At the r²SCAN level, Ti7B12 (Immm, #71) shows a shear modulus of 253 GPa and a Young's modulus of 567 GPa. According to r²SCAN, Cu2Be (Fd-3m, #227) has a shear modulus of 55 GPa and a Young's modulus of 146 GPa. According to r²SCAN, VSi17N24 (Pm, #6) has a shear modulus of 120 GPa and a Young's modulus of 310 GPa. At the r²SCAN level, NiTh3N2 (Cmcm, #63) shows a shear modulus of 63 GPa and a Young's modulus of 165 GPa.